Relaxed structures from a DFT study of Ti on Au's site at the 1/2⟨110⟩ 60° dislocation in Au (Fm-3m)

They can include metastable forms and reference structures, such as a clean host or a free molecule. Learned potentials proposed many of the starting structures, and made any amorphous part.

The defect in the dipole's cell (Au629Ti), relaxed in PBEsol with the first 426 atoms held:
630
Lattice="43.9403 0 -0.7218 1.2405 28.2963 0.7132 0 0 8.6613" pbc="T T T"
Au 25.762 1.048 -0.359
Au 20.598 1.246 -0.286
Au 27.482 3.318 -0.309
Au 32.586 3.256 -0.284
Au 22.343 3.484 -0.265
Au 37.706 3.279 -0.156
Au 29.203 5.614 -0.243
Au 34.266 5.583 -0.192
Au 24.117 5.735 -0.234
Au 30.933 7.942 -0.177
Au 25.957 8.037 -0.189
Au 40.888 8.031 -0.162
Au 39.33 5.637 -0.109
Au 35.922 7.942 -0.146
Au 27.719 10.375 -0.126
Au 42.842 3.41 -0.025
Au 24.541 12.894 -0.036
Au 26.217 15.231 0.034
Au 21.354 15.452 0.074
Au 23.052 17.79 0.144
Au 24.841 20.127 0.2
Au 19.93 20.302 0.224
Au 3.418 10.666 0.269
Au 21.758 22.606 0.272
Au 23.527 24.86 0.304
Au 25.272 27.098 0.326
Au 1.867 8.208 0.388
Au 20.11 27.293 0.397
Au 0.494 5.775 0.713
Au 2.457 1.239 0.805
Au 4.097 3.591 0.917
Au 28.332 0.979 1.065
Au 23.183 1.144 1.118
Au 7.662 1.351 1.085
Au 30.035 3.273 1.136
Au 18.012 1.334 1.193
Au 12.848 1.4 1.218
Au 35.143 3.259 1.212
Au 24.919 3.391 1.15
Au 19.751 3.582 1.217
Au 31.735 5.588 1.218
Au 26.666 5.664 1.198
Au 21.545 5.822 1.233
Au 5.761 5.899 1.224
Au 43.357 8.107 1.224
Au 9.334 3.659 1.262
Au 14.542 3.7 1.284
Au 36.798 5.597 1.295
Au 16.305 5.97 1.303
Au 33.429 7.931 1.283
Au 28.44 7.978 1.257
Au 38.409 7.977 1.301
Au 23.492 8.119 1.263
Au 18.646 8.322 1.307
Au 30.175 10.324 1.317
Au 25.274 10.454 1.323
Au 43.805 1.14 1.448
Au 40.27 3.332 1.357
Au 41.872 5.698 1.374
Au 11.007 5.981 1.366
Au 9.122 8.33 1.445
Au 13.89 8.419 1.369
Au 20.42 10.669 1.357
Au 15.572 10.831 1.417
Au 26.977 12.796 1.392
Au 22.11 13.006 1.426
Au 10.721 10.801 1.496
Au 12.356 13.234 1.533
Au 17.24 13.196 1.471
Au 23.786 15.341 1.499
Au 18.917 15.545 1.533
Au 2.067 27.171 1.468
Au 5.866 10.718 1.619
Au 7.485 13.149 1.627
Au 9.132 15.587 1.625
Au 14.023 15.634 1.564
Au 20.619 17.889 1.6
Au 10.79 18.008 1.618
Au 15.715 18.008 1.606
Au 7.477 20.34 1.625
Au 12.456 20.394 1.639
Au 9.081 22.722 1.625
Au 5.604 24.982 1.56
Au 7.237 27.334 1.633
Au 4.296 8.295 1.67
Au 4.246 15.476 1.737
Au 5.88 17.917 1.686
Au 22.399 20.224 1.661
Au 17.445 20.357 1.665
Au 24.326 22.521 1.693
Au 14.144 22.739 1.703
Au 19.211 22.674 1.725
Au 26.117 24.762 1.71
Au 10.732 25.063 1.705
Au 0.971 10.565 1.813
Au 2.598 13.026 1.765
Au 20.953 24.951 1.775
Au 15.841 25.058 1.786
Au 22.688 27.201 1.808
Au 12.407 27.382 1.825
Au 17.54 27.356 1.858
Au 1.488 3.501 2.22
Au 3.093 5.848 2.314
Au 5.052 1.319 2.366
Au 25.762 1.048 2.528
Au 20.598 1.246 2.601
Au 10.262 1.38 2.627
Au 27.482 3.318 2.578
Au 32.586 3.256 2.603
Au 22.343 3.484 2.622
Au 6.723 3.623 2.591
Au 29.203 5.614 2.644
Au 15.429 1.388 2.66
Au 37.706 3.279 2.731
Au 11.938 3.695 2.737
Au 17.148 3.66 2.698
Au 34.266 5.583 2.695
Au 24.117 5.735 2.653
Au 18.942 5.908 2.709
Au 30.933 7.942 2.711
Au 35.922 7.942 2.741
Au 25.957 8.037 2.698
Au 40.888 8.031 2.725
Au 21.054 8.219 2.725
Au 39.33 5.637 2.779
Au 8.383 5.939 2.796
Au 13.651 5.997 2.784
Au 11.514 8.386 2.846
Au 16.263 8.397 2.781
Au 27.719 10.375 2.761
Au 22.843 10.556 2.78
Au 17.998 10.77 2.828
Au 42.842 3.41 2.863
Au 13.146 10.839 2.897
Au 24.541 12.894 2.851
Au 19.678 13.114 2.891
Au 14.798 13.238 2.943
Au 26.217 15.231 2.922
Au 6.713 8.3 2.967
Au 8.297 10.752 2.992
Au 9.92 13.196 3.019
Au 21.354 15.452 2.961
Au 11.576 15.624 3.033
Au 16.472 15.608 2.99
Au 23.052 17.79 3.031
Au 18.173 17.963 3.049
Au 6.548 22.679 3.028
Au 4.653 27.264 2.984
Au 5.044 13.1 3.134
Au 6.69 15.538 3.118
Au 8.333 17.971 3.086
Au 13.252 18.023 3.052
Au 24.841 20.127 3.087
Au 4.998 20.283 3.091
Au 19.93 20.302 3.111
Au 9.963 20.378 3.069
Au 14.952 20.387 3.098
Au 11.613 22.74 3.112
Au 8.168 25.039 3.072
Au 3.418 10.666 3.156
Au 21.758 22.606 3.159
Au 16.676 22.719 3.165
Au 23.527 24.86 3.191
Au 18.393 25.019 3.232
Au 13.289 25.069 3.204
Au 25.272 27.098 3.213
Au 9.827 27.364 3.191
Au 1.867 8.208 3.275
Au 20.11 27.293 3.284
Au 14.975 27.384 3.3
Au 0.494 5.775 3.6
Au 2.457 1.239 3.692
Au 4.097 3.591 3.804
Au 28.332 0.979 3.952
Au 23.183 1.144 4.005
Au 7.662 1.351 3.972
Au 30.035 3.273 4.023
Au 24.919 3.391 4.037
Au 18.012 1.334 4.08
Au 12.848 1.4 4.105
Au 35.143 3.259 4.099
Au 19.751 3.582 4.104
Au 9.334 3.659 4.149
Au 31.735 5.588 4.105
Au 26.666 5.664 4.085
Au 21.545 5.822 4.12
Au 5.761 5.899 4.111
Au 28.44 7.978 4.144
Au 43.357 8.107 4.111
Au 40.27 3.332 4.244
Au 14.542 3.7 4.171
Au 36.798 5.597 4.182
Au 16.305 5.97 4.191
Au 33.429 7.931 4.17
Au 38.409 7.977 4.188
Au 23.492 8.119 4.15
Au 18.646 8.322 4.194
Au 30.175 10.324 4.204
Au 25.274 10.454 4.21
Au 20.42 10.669 4.245
Au 43.805 1.14 4.335
Au 41.872 5.698 4.261
Au 11.007 5.981 4.253
Au 9.122 8.33 4.332
Au 13.89 8.419 4.257
Au 15.572 10.831 4.304
Au 26.977 12.796 4.279
Au 22.11 13.006 4.313
Au 10.721 10.801 4.383
Au 12.356 13.234 4.42
Au 17.24 13.196 4.358
Au 23.786 15.341 4.386
Au 18.917 15.545 4.42
Au 5.604 24.982 4.447
Au 2.067 27.171 4.355
Au 5.866 10.718 4.506
Au 7.485 13.149 4.514
Au 9.132 15.587 4.512
Au 14.023 15.634 4.451
Au 20.619 17.889 4.487
Au 10.79 18.008 4.505
Au 15.715 18.008 4.493
Au 22.399 20.224 4.548
Au 7.477 20.34 4.512
Au 12.456 20.394 4.526
Au 9.081 22.722 4.512
Au 7.237 27.334 4.52
Au 4.296 8.295 4.557
Au 4.246 15.476 4.624
Au 5.88 17.917 4.573
Au 17.445 20.357 4.552
Au 24.326 22.521 4.58
Au 14.144 22.739 4.59
Au 19.211 22.674 4.612
Au 26.117 24.762 4.597
Au 10.732 25.063 4.592
Au 0.971 10.565 4.7
Au 2.598 13.026 4.652
Au 20.953 24.951 4.662
Au 15.841 25.058 4.673
Au 22.688 27.201 4.695
Au 12.407 27.382 4.712
Au 17.54 27.356 4.746
Au 1.488 3.501 5.107
Au 3.093 5.848 5.201
Au 5.052 1.319 5.253
Au 25.762 1.048 5.415
Au 20.598 1.246 5.488
Au 10.262 1.38 5.514
Au 15.429 1.388 5.547
Au 27.482 3.318 5.465
Au 32.586 3.256 5.49
Au 22.343 3.484 5.51
Au 6.723 3.623 5.478
Au 29.203 5.614 5.531
Au 24.117 5.735 5.54
Au 37.706 3.279 5.618
Au 11.938 3.695 5.624
Au 17.148 3.66 5.586
Au 34.266 5.583 5.582
Au 18.942 5.908 5.596
Au 30.933 7.942 5.598
Au 35.922 7.942 5.628
Au 25.957 8.037 5.586
Au 40.888 8.031 5.612
Au 21.054 8.219 5.612
Au 27.719 10.375 5.648
Au 39.33 5.637 5.666
Au 8.383 5.94 5.683
Au 13.651 5.997 5.671
Au 11.514 8.386 5.733
Au 16.263 8.397 5.668
Au 22.843 10.556 5.667
Au 17.998 10.77 5.715
Au 24.541 12.894 5.738
Au 42.842 3.41 5.75
Au 13.145 10.839 5.784
Au 19.678 13.114 5.778
Au 14.798 13.238 5.83
Au 26.217 15.231 5.809
Au 21.354 15.452 5.848
Au 6.713 8.3 5.855
Au 8.297 10.752 5.879
Au 9.92 13.196 5.906
Au 11.576 15.624 5.92
Au 16.472 15.608 5.877
Au 23.052 17.79 5.918
Au 13.252 18.023 5.939
Au 18.173 17.963 5.936
Au 6.548 22.679 5.916
Au 4.653 27.264 5.871
Au 3.418 10.666 6.043
Au 5.044 13.1 6.021
Au 6.69 15.538 6.005
Au 8.333 17.971 5.973
Au 24.841 20.127 5.974
Au 4.998 20.283 5.978
Au 19.93 20.302 5.998
Au 9.963 20.378 5.956
Au 14.952 20.387 5.985
Au 21.758 22.606 6.046
Au 11.613 22.74 5.999
Au 8.168 25.039 5.959
Au 16.676 22.719 6.052
Au 23.527 24.86 6.078
Au 18.393 25.019 6.119
Au 13.289 25.069 6.091
Au 25.272 27.098 6.1
Au 9.827 27.364 6.078
Au 1.867 8.208 6.162
Au 20.11 27.293 6.171
Au 14.975 27.384 6.187
Au 0.494 5.775 6.487
Au 2.457 1.239 6.579
Au 4.097 3.591 6.692
Au 28.332 0.979 6.839
Au 23.183 1.144 6.893
Au 7.662 1.351 6.859
Au 30.035 3.273 6.91
Au 24.919 3.391 6.925
Au 18.012 1.334 6.968
Au 12.848 1.4 6.992
Au 35.143 3.259 6.987
Au 19.751 3.582 6.991
Au 9.334 3.659 7.037
Au 31.735 5.588 6.992
Au 26.666 5.664 6.973
Au 21.545 5.822 7.007
Au 5.761 5.899 6.998
Au 28.44 7.978 7.031
Au 23.492 8.119 7.038
Au 43.357 8.107 6.999
Au 40.27 3.332 7.131
Au 14.542 3.7 7.058
Au 36.798 5.597 7.069
Au 41.872 5.698 7.149
Au 11.007 5.981 7.14
Au 16.305 5.97 7.078
Au 33.429 7.931 7.057
Au 38.409 7.977 7.075
Au 18.646 8.322 7.081
Au 13.89 8.419 7.144
Au 30.175 10.324 7.091
Au 25.274 10.454 7.098
Au 20.42 10.669 7.131
Au 43.805 1.14 7.223
Au 9.122 8.33 7.219
Au 15.572 10.831 7.191
Au 26.977 12.796 7.167
Au 22.11 13.006 7.2
Au 17.24 13.196 7.245
Au 2.067 27.171 7.242
Au 10.721 10.801 7.27
Au 12.356 13.234 7.307
Au 23.786 15.341 7.274
Au 18.917 15.545 7.307
Au 14.023 15.634 7.338
Au 5.604 24.982 7.334
Au 4.296 8.295 7.444
Au 5.866 10.718 7.393
Au 7.485 13.149 7.402
Au 9.132 15.587 7.399
Au 20.619 17.889 7.374
Au 10.79 18.008 7.392
Au 15.715 18.008 7.38
Au 22.399 20.224 7.435
Au 7.477 20.34 7.399
Au 12.456 20.394 7.413
Au 17.445 20.357 7.439
Au 9.081 22.722 7.399
Au 7.237 27.334 7.407
Au 2.598 13.026 7.539
Au 4.246 15.476 7.511
Au 5.88 17.917 7.461
Au 24.326 22.521 7.468
Au 14.144 22.739 7.477
Au 19.211 22.674 7.499
Au 26.117 24.762 7.485
Au 20.953 24.951 7.549
Au 10.732 25.063 7.479
Au 0.971 10.565 7.586
Au 15.841 25.058 7.56
Au 22.688 27.201 7.582
Au 12.407 27.382 7.599
Au 17.54 27.356 7.633
Au 1.488 3.502 7.994
Au 5.052 1.319 8.14
Au 3.093 5.848 8.088
Au 10.262 1.38 8.401
Au 15.429 1.388 8.434
Au 6.723 3.623 8.365
Au 11.938 3.695 8.511
Au 17.148 3.66 8.472
Au 18.942 5.908 8.483
Au 21.054 8.219 8.499
Au 8.383 5.939 8.569
Au 13.651 5.997 8.558
Au 11.514 8.386 8.62
Au 16.263 8.397 8.555
Au 22.843 10.556 8.554
Au 17.998 10.77 8.602
Au 6.713 8.3 8.741
Au 13.146 10.839 8.671
Au 19.678 13.114 8.665
Au 14.798 13.238 8.717
Au 8.297 10.752 8.766
Au 9.92 13.196 8.793
Au 11.576 15.624 8.807
Au 16.472 15.608 8.764
Au 13.252 18.023 8.826
Au 18.173 17.963 8.823
Au 9.963 20.378 8.843
Au 6.548 22.679 8.802
Au 8.168 25.039 8.846
Au 4.653 27.264 8.757
Au 5.044 13.1 8.908
Au 6.69 15.538 8.892
Au 8.333 17.971 8.86
Au 4.998 20.283 8.865
Au 14.952 20.387 8.872
Au 11.613 22.74 8.886
Au 16.676 22.719 8.939
Au 18.393 25.019 9.006
Au 13.289 25.069 8.977
Au 9.827 27.364 8.965
Au 14.975 27.384 9.074
Au 30.899 0.943 -0.38
Au 36.046 0.954 -0.272
Au 42.463 10.467 -0.263
Au 44.093 12.924 -0.321
Au 37.557 10.35 -0.157
Au 39.201 12.783 -0.185
Au 40.846 15.215 -0.199
Au 42.474 17.647 -0.22
Au 41.219 1.051 -0.066
Au 32.639 10.304 -0.127
Au 29.422 12.728 -0.065
Au 34.319 12.701 -0.106
Au 35.976 15.136 -0.092
Au 37.587 17.613 -0.075
Au 39.147 20.023 -0.057
Au 31.097 15.094 -0.016
Au 32.749 17.487 0.028
Au 34.421 19.931 0.046
Au 27.897 17.573 0.096
Au 29.647 19.941 0.144
Au 32.215 22.33 0.132
Au 37.47 22.338 0.085
Au 26.923 22.435 0.216
Au 33.933 24.624 0.171
Au 28.72 24.679 0.225
Au 39.143 24.685 0.342
Au 30.444 26.945 0.26
Au 35.611 26.935 0.295
Au 42.777 22.466 0.6
Au 40.818 26.999 0.551
Au 44.384 24.811 0.697
Au 33.467 0.941 1.094
Au 40.011 10.397 1.244
Au 41.646 12.837 1.197
Au 43.293 15.285 1.17
Au 38.633 0.981 1.282
Au 35.101 10.315 1.308
Au 36.761 12.737 1.304
Au 38.407 15.172 1.305
Au 40.019 17.603 1.313
Au 41.589 20.02 1.268
Au 31.87 12.694 1.362
Au 33.538 15.089 1.393
Au 35.168 17.512 1.44
Au 36.777 19.98 1.44
Au 28.653 15.142 1.455
Au 30.321 17.503 1.508
Au 4.003 22.616 1.547
Au 25.477 17.678 1.569
Au 32.018 19.905 1.553
Au 27.25 20.022 1.613
Au 34.837 22.34 1.552
Au 29.546 22.365 1.622
Au 31.324 24.628 1.633
Au 2.53 20.206 1.705
Au 40.116 22.415 1.719
Au 36.535 24.651 1.656
Au 33.023 26.927 1.701
Au 27.859 27.006 1.731
Au 0.98 17.745 1.844
Au 38.207 26.961 1.837
Au 41.771 24.727 1.998
Au 43.412 27.074 2.112
Au 30.898 0.946 2.509
Au 44.032 20.102 2.547
Au 36.045 0.95 2.616
Au 42.462 10.467 2.624
Au 44.093 12.923 2.566
Au 37.557 10.348 2.73
Au 39.204 12.77 2.703
Au 40.844 15.216 2.686
Au 42.467 17.649 2.664
Au 41.217 1.049 2.82
Au 32.638 10.304 2.76
Au 29.421 12.727 2.822
Au 34.317 12.699 2.782
Au 35.977 15.122 2.798
Au 37.596 17.569 2.829
Au 31.096 15.092 2.871
Au 32.743 17.485 2.917
Au 39.164 20.019 2.858
Au 1.436 22.539 2.926
Au 3.03 24.902 2.942
Au 27.9 17.573 2.985
Au 29.629 19.939 3.028
Au 34.398 19.927 2.955
Au 32.192 22.328 3.021
Au 37.482 22.372 2.995
Au 26.919 22.432 3.105
Au 33.928 24.629 3.062
Au 28.718 24.678 3.113
Au 30.444 26.944 3.149
Au 3.429 17.845 3.197
Au 39.143 24.685 3.226
Au 35.605 26.94 3.181
Au 1.799 15.388 3.255
Au 40.813 26.996 3.438
Au 42.776 22.465 3.486
Au 44.382 24.811 3.584
Au 33.467 0.941 3.985
Au 40.011 10.394 4.135
Au 41.646 12.839 4.084
Au 43.292 15.287 4.055
Au 41.59 20.018 4.144
Au 38.632 0.98 4.17
Au 35.1 10.314 4.196
Au 31.87 12.694 4.25
Au 36.761 12.733 4.193
Au 38.406 15.173 4.194
Au 40.019 17.6 4.205
Au 28.655 15.143 4.342
Au 33.538 15.091 4.283
Au 35.171 17.513 4.313
Au 30.322 17.505 4.399
Au 32.015 19.906 4.432
Au 36.764 19.997 4.402
Au 34.834 22.347 4.422
Au 4.005 22.616 4.432
Au 25.477 17.678 4.454
Au 27.252 20.022 4.51
Au 29.554 22.365 4.508
Au 31.328 24.628 4.523
Au 36.537 24.647 4.543
Au 2.533 20.204 4.599
Au 40.118 22.412 4.608
Au 33.024 26.922 4.587
Au 27.859 27.006 4.618
Au 0.978 17.747 4.729
Au 38.205 26.957 4.727
Au 41.772 24.725 4.885
Au 43.412 27.074 4.998
Au 30.9 0.942 5.394
Au 44.015 20.103 5.433
Au 36.046 0.953 5.502
Au 42.463 10.469 5.51
Au 44.092 12.925 5.453
Au 42.472 17.648 5.549
Au 32.639 10.304 5.647
Au 37.557 10.348 5.618
Au 39.201 12.782 5.588
Au 40.846 15.214 5.574
Au 41.22 1.051 5.707
Au 29.422 12.728 5.709
Au 34.317 12.701 5.67
Au 35.975 15.131 5.688
Au 37.584 17.608 5.735
Au 31.098 15.095 5.759
Au 32.753 17.49 5.807
Au 39.15 20.023 5.767
Au 1.443 22.538 5.813
Au 3.032 24.902 5.829
Au 27.897 17.573 5.873
Au 29.648 19.941 5.914
Au 34.413 19.943 5.863
Au 32.219 22.33 5.915
Au 37.481 22.334 5.905
Au 26.927 22.436 5.991
Au 33.935 24.62 5.96
Au 28.721 24.679 6.001
Au 30.443 26.944 6.035
Au 1.798 15.389 6.142
Au 3.426 17.845 6.084
Au 39.148 24.683 6.109
Au 35.61 26.934 6.066
Au 40.82 27 6.325
Au 42.785 22.47 6.371
Au 44.388 24.813 6.47
Au 33.469 0.939 6.87
Au 43.292 15.287 6.943
Au 40.01 10.401 7.02
Au 41.647 12.837 6.971
Au 41.588 20.022 7.037
Au 38.634 0.983 7.057
Au 35.101 10.315 7.082
Au 31.868 12.692 7.136
Au 36.761 12.736 7.079
Au 38.405 15.179 7.08
Au 40.036 17.594 7.086
Au 28.655 15.142 7.229
Au 33.539 15.094 7.169
Au 35.186 17.558 7.208
Ti 36.775 19.979 7.242
Au 30.321 17.503 7.283
Au 25.475 17.679 7.342
Au 32.021 19.907 7.326
Au 34.93 22.317 7.32
Au 4.006 22.614 7.321
Au 27.259 20.023 7.391
Au 29.558 22.365 7.395
Au 31.33 24.629 7.409
Au 36.551 24.662 7.43
Au 2.525 20.205 7.483
Au 40.146 22.429 7.505
Au 33.028 26.925 7.474
Au 27.858 27.006 7.505
Au 0.978 17.747 7.618
Au 38.214 26.964 7.613
Au 41.777 24.733 7.773
Au 43.415 27.075 7.886
Au 44.015 20.103 8.323
Au 1.439 22.538 8.7
Au 3.031 24.901 8.716
Au 1.798 15.388 9.029
Au 3.427 17.845 8.971
